Calculated properties

compound & symmetry & case & method & remark & result \\
\hline
monoclinic ZrO$_{2}$ & P2$_{1}$/c, monoclinic & oxygen interstitial, net spin 1 μB at charge +1 and 0 μB at charge 0 & HSE06 hybrid DFT & one charge is never the lowest (negative U) & transition level above valence band (+1/0) 0.99 eV; transition level below conduction band (+1/0) 4.30 eV \\
zinc-blende GaP & F-43m & As on Ga's site, net spin 1 μB at charge +1 and 0 μB at charge 0 & r2SCAN meta-GGA & this method missed its lab check & transition level above valence band (+1/0) 0.86 eV; transition level below conduction band (+1/0) 0.99 eV \\
baddeleyite-type HfO$_{2}$ & - & tin–lithium complex (Sn$_{\mathrm{Hf}}$–Li$_{\mathrm{i}}$), in its lowest form at each charge & HSE06 hybrid DFT & not checked against measurements & transition level above valence band (+1/-1) 4.28 eV; pressure coefficient of the transition level's height above the valence band (+1/-1) 40 meV/GPa; pressure coefficient of the transition level's depth below the conduction band (+1/-1) -40 meV/GPa \\
wurtzite AlN & P6$_{3}$mc, hexagonal & oxygen at an interstitial site, net spin 0 μB at charge 0 and 1 μB at charge -1 & HSE06 hybrid DFT & one charge is never the lowest (negative U) & transition level above valence band (0/-1) 3.95 eV; transition level below conduction band (0/-1) 1.65 eV \\
ZrSiO$_{4}$ & I4$_{1}$/amd, tetragonal & molybdenum at an interstitial site & G0W0@r2SCAN + r2SCAN relaxation energies & a lower state may be missing; less sure for a partly filled d or f shell; the host's gap may be too narrow; not converged with the cell's size; not checked against measurements & transition level above valence band (+1/0) 5.21 eV; transition level above valence band (0/-2) 5.89 eV \\
ordered In$_{0.25}$Al$_{0.75}$As & P$\bar{4}$3m, cubic & gold incorporated on the aluminum sublattice, an ordered alloy & G0W0@r2SCAN + r2SCAN relaxation energies & spin-orbit coupling matters here, and is left out; less sure for a partly filled d or f shell; a lower state may be missing; not converged with the cell's size; not checked against measurements & transition level above valence band (+1/0) 0.42 eV; transition level above valence band (0/-1) 0.83 eV \\
anatase TiO$_{2}$ & - & bismuth incorporated on the titanium sublattice, net spin 1 μB at charge 0 and 0 μB at charge -1 & HSE06 hybrid DFT & one charge is never the lowest (negative U) & transition level above valence band (0/-1) 2.34 eV; transition level below conduction band (0/-1) 1.34 eV \\
bixbyite In$_{2}$O$_{3}$ & - & nitrogen–hydrogen complex (N$_{\mathrm{O}}$–H$_{\mathrm{i}}$), net spin 1 μB at charge +3 and 0 μB at charge +2, in a metastable form at charge +2 & r2SCAN meta-GGA & it has rearranged away from the named sites; one charge is never the lowest (negative U); the pair isn't bound at some charges; this method missed its lab check & transition level above valence band (+3/+2) 0.49 eV; transition level below conduction band (+3/+2) 1.18 eV \\